Simulation summary

formula & symmetry & case & method & result \\
\hline
YScSi2O7 & C2 & neutral interstitial oxygen, 33-site supercell & GGA-PBEsol & calculated width of the largest electronic gap close to EF 4.022 eV; calculated E_LUMO − E_HOMO 4.022 eV \\
MgCdSnSiO6 & R3 & neutral cadmium on the tin site, 70-site supercell & HSE06@PBE & calculated width of the largest electronic gap close to EF 2.867 eV; calculated E_LUMO − E_HOMO 1.101 eV; net spin magnetisation per cell 2 μB; maximum local spin moment 0.160 μB \\
InAl2P2As & P3m1 & substitutional oxygen on the phosphorus site (next to 1 Al and 3 In), 1-in-8 replacement & PBE0 & calculated width of the largest electronic gap close to EF 0.455 eV; calculated E_LUMO − E_HOMO 0.000 eV \\
CdZn5O6 & P3m1 & S substituting for O (site 4 of 6), 1 in 24 & HSE06@PBE & calculated width of the largest electronic gap close to EF 1.490 eV; calculated E_LUMO − E_HOMO 1.490 eV \\